DFT results

At the r²SCAN level, intermetallic PtAg3Zn4 (P4/mmm, #123) shows a DOS within ~0.2 eV of E_F of 0.272 states/eV per atom.
At the MS0 level, Co substituting for Rh in V6RhPt (Pm-3) (1 in 4) shows a DOS within ~0.4 eV of E_F of 0.995 states/eV per atom.
At the r²SCAN level, the intermetallic Ta2Pt4Ni3 (001) surface (C2/m, #12) (t_film = 22.6 Å) shows a DOS within ~0.2 eV of E_F of 0.763 states/eV per atom.
According to r2SCAN+rVV10, a tin dopant on a phosphorus site in Fe2BaP2O8 (R-3, #148) (12.5% Sn doping) has a total spin moment per cell of 33 μ_B and a maximum spin magnetic moment on a single atom of 3.648 μ_B.
According to PET-MAD-S 1.6 (machine-learned potential), Mg2Cd3SSe4 (R3m) has a formation energy from the elements of -1.07 eV atom⁻¹.
According to HSE12s, the (010) surface of Ga2SSe2 (Cm) (7.5 Å film) has a calculated energy band gap of 3.17 eV.
According to AM05, Cr2CoGaO6 (R3) has a calculated energy gap between occupied and unoccupied states of 0.435 eV.
According to PET-OMat-S (machine-learned potential), Cs4CrSeS3 (Cm) has a formation energy from the elements of -1.02 eV atom⁻¹.
According to HSE03, the intermetallic ZrRh3Zn2 (10-10) surface (P-3m1, #164) (t_film = 7.5 Å) has a workfunction of 3.92 eV.
According to r2SCAN+SOC, a cadmium dopant on a calcium site in In3AgAu2YCa2 (Cm, #8) (substitution level 1/6) (remark: doubtful: it includes the strain energy of another functional's geometry) has a substitution energy E_sub of 1.62 eV.
At the HISS level, the (001) face of titanium zinc nitride (Ti3Zn2N) (P4132, #213) (t_film = 10.1 Å) shows a DOS within ~0.2 eV of E_F of 0.488 states/eV per atom.
According to MACE-MPA-0 (machine-learned potential), a germanium dopant on a tin site in intermetallic Pd6SnBi2 (Cm, #8) (substitution level 1/4) has a substitution energy E_sub of 0.63 eV.
According to HSE12s, a (001) film of intermetallic PtNi2 (~11 Å thick) has a calculated energy band gap of 0.00 eV.
At the LDA level, a neutral interstitial fluorine atom in Mo4SSe2Te5 (P3m1, #156) (36-atom supercell) (remark: doubtful) shows a total spin moment per cell of 0.071 μ_B and a maximum spin magnetic moment on a single atom of 0.015 μ_B.
According to GGA-PBEsol, the intermetallic Hf5NbRu6 (001) surface (Immm, #71) (t_film = 6.8 Å) has a calculated energy band gap of 0.00 eV.
According to HSE06, a neutral nitrogen monovacancy (site 2 of 4) in NbZr4CN4 (R3m, #160) (relative to the pure elements, supercell of 30 atoms) (remark: doubtful: it includes the strain energy of another functional's geometry) has an energy of formation of 3.24 eV.
According to r2SCAN+rVV10, SnMg2GeN4 (Pc, #7) has an average electron effective mass of 0.22 m₀.
At the GGA-PBEsol level, Fe12SiGe3 (Pm-3m, #221) shows a cell volume per atom of 11.0 Å3/atom.
According to PET-OMat-S (machine-learned potential), the RuCeSiH (100) surface (P4/nmm, #129) (t_film = 8.3 Å) has an E_surf of 1.55 J/m^2.
According to HSE06, Ta2LuLaN4O2 (Fmm2, #42) has a calculated energy band gap of 2.02 eV.
At the r²SCAN level, a neutral Cr vacancy in CrFeCo2 (P4/mmm) (32-atom cell) (remark: doubtful: the run may have ended in a false, metastable or unconverged electronic or spin state) shows a DOS within ~0.4 eV of E_F of 1.070 states/eV per atom, a spin polarization around the Fermi energy of -23.21 % and a total spin moment per cell of 42.42 μ_B.
At the LDA level, Pb2SeTe (Pmm2, #25) shows a calculated energy gap between occupied and unoccupied states of 0.019 eV.
According to r²SCAN, the iridium monoboride (100) surface (Pnma, #62) (t_film = 11.5 Å) has a calculated energy band gap of 0.00 eV.
At the HSE06 level, a selenium dopant on an oxygen site (site 1 of 3) in calcium metavanadate (C2/m, #12) (substitution level 1/36) shows a substitution energy E_sub of 3.27 eV.